| formula | theory | remark | result | experiment |
|---|---|---|---|---|
| cubic CdS(100) deposited on CdSnAs2(100), lattice match 3 | r²SCAN+rVV10 with HSE06 band edges | not checked against measurements | valence-band edge of CdS above that of CdSnAs2 -1.66 eV; conduction-band edge of CdS above that of CdSnAs2 0.25 eV | - |
| I-42d ZnSnSb2(110) on F-43m AgI(110) | r²SCAN+rVV10 with dielectric-dependent hybrid r²SCAN band edges | not checked against measurements | valence-band edge of ZnSnSb2 above that of AgI 1.54 eV; conduction-band edge of ZnSnSb2 above that of AgI -1.11 eV | - |
| I-42d CuInSe2(103) on I-42d AgInS2(103), fit 3 | r²SCAN+rVV10 | not checked against measurements | valence-band edge of CuInSe2 above that of AgInS2 0.66 eV; conduction-band edge of CuInSe2 above that of AgInS2 -0.11 eV | - |
| BP(110) deposited on Cu3NbSe4(110) | r²SCAN+rVV10 with HSE06 band edges | - | valence-band edge of BP above that of Cu3NbSe4 0.20 eV; conduction-band edge of BP above that of Cu3NbSe4 0.00 eV | - |
| I-42d MgGeAs2(001) on F-43m InP(100) | r²SCAN+rVV10 with HSE06 band edges | not checked against measurements | valence-band edge of MgGeAs2 above that of InP 0.24 eV; conduction-band edge of MgGeAs2 above that of InP 0.37 eV | - |
| BeO(10-10) deposited on AlInN2(110) [wurtzite (10-10)] | r²SCAN+rVV10 with HSE06 band edges | - | valence-band edge of BeO above that of AlInN2 -2.72 eV; conduction-band edge of BeO above that of AlInN2 4.36 eV | - |
| Fd-3m Si(110) on I-42d ZnSiAs2(110) | DFT-HSE06 | not checked against measurements | valence-band edge of Si above that of ZnSiAs2 0.07 eV; conduction-band edge of Si above that of ZnSiAs2 -0.49 eV | - |
| PbS(111) deposited on NdCuS2(001) | r²SCAN+rVV10 with HSE06 band edges | 4f levels left out | valence-band edge of PbS above that of NdCuS2 1.15 eV | - |
| CuGaTe2(110) deposited on cubic CdSe(110) | r²SCAN+rVV10 with dielectric-dependent hybrid r²SCAN band edges | - | valence-band edge of CuGaTe2 above that of CdSe 1.38 eV | - |
| InGaP2(112) [zincblende (110)] deposited on LaGaO3(100) | r²SCAN+rVV10 with HSE06 band edges | - | valence-band edge of InGaP2 above that of LaGaO3 3.44 eV; conduction-band edge of InGaP2 above that of LaGaO3 -0.29 eV | - |
| InGaAs2(001) [zincblende (100)] deposited on CuAlTe2(001), lattice match 4 | r²SCAN+rVV10 with HSE06 band edges | not checked against measurements | valence-band edge of InGaAs2 above that of CuAlTe2 -0.16 eV; conduction-band edge of InGaAs2 above that of CuAlTe2 -1.71 eV | - |
| CdSiAs2(110) deposited on NaYS2(0001) | r²SCAN+rVV10 with HSE06 band edges | - | valence-band edge of CdSiAs2 above that of NaYS2 0.12 eV; conduction-band edge of CdSiAs2 above that of NaYS2 -1.61 eV | - |
| AgAlTe2(110) deposited on CdSnAs2(110) | r²SCAN+rVV10 with HSE06 band edges | not checked against measurements | valence-band edge of AgAlTe2 above that of CdSnAs2 -0.31 eV; conduction-band edge of AgAlTe2 above that of CdSnAs2 1.46 eV | - |
| Bi2Te2Se(0001) deposited on La3TaO7(110) | r²SCAN+rVV10 with HSE06 band edges | - | valence-band edge of Bi2Te2Se above that of La3TaO7 0.99 eV | - |
| RuSi(100) deposited on MgAl2C2(10-11) | r²SCAN+rVV10 with HSE06 band edges | - | valence-band edge of RuSi above that of MgAl2C2 0.54 eV; conduction-band edge of RuSi above that of MgAl2C2 -1.29 eV | - |
| tetragonal GeO2(101) deposited on CaCO3(0001) | r²SCAN+rVV10 with HSE06 band edges | - | valence-band edge of GeO2 above that of CaCO3 -0.45 eV; conduction-band edge of GeO2 above that of CaCO3 -3.84 eV | - |
| I41/amd LuVO4(100) on P63/mmc GaS(0001) | r²SCAN+rVV10 with HSE06 band edges | - | valence-band edge of LuVO4 above that of GaS -2.47 eV; conduction-band edge of LuVO4 above that of GaS -0.32 eV | - |
| SiO2(101) [I-42d] deposited on YPO4(110) | r²SCAN+rVV10 with HSE06 band edges | - | valence-band edge of SiO2 above that of YPO4 -0.47 eV; conduction-band edge of SiO2 above that of YPO4 -0.52 eV | - |
| InAs(110) deposited on AlSb(110) | r²SCAN+rVV10 with HSE06 band edges | - | valence-band edge of InAs above that of AlSb -0.16 eV | the interface of AlSb with InAs: valence band offset = 0.13 eV (in size) |
| orthorhombic BaTiO3(010) deposited on CuAlSe2(110) | r²SCAN+rVV10 with HSE06 band edges | - | valence-band edge of BaTiO3 above that of CuAlSe2 -2.75 eV; conduction-band edge of BaTiO3 above that of CuAlSe2 -1.54 eV | - |
| cubic CdSe(110) deposited on CaCrO4(101) | r²SCAN+rVV10 with HSE06 band edges | - | valence-band edge of CdSe above that of CaCrO4 1.73 eV; conduction-band edge of CdSe above that of CaCrO4 -0.43 eV | - |
| triclinic HfZrO4(101) [baddeleyite (-101)] deposited on InGaN2(110) [wurtzite (10-10)] | r²SCAN+rVV10 with HSE06 band edges | - | valence-band edge of HfZrO4 above that of InGaN2 -1.61 eV; conduction-band edge of HfZrO4 above that of InGaN2 2.17 eV | - |
| CaCd2As2(0001) deposited on WS2(0001) | r²SCAN+rVV10 with HSE06 band edges | - | valence-band edge of CaCd2As2 above that of WS2 1.04 eV; conduction-band edge of CaCd2As2 above that of WS2 0.44 eV | - |
| BeO(0001)A deposited on WS2(0001) | r²SCAN+rVV10 with HSE06 band edges | - | valence-band edge of BeO above that of WS2 -2.11 eV; conduction-band edge of BeO above that of WS2 5.98 eV | - |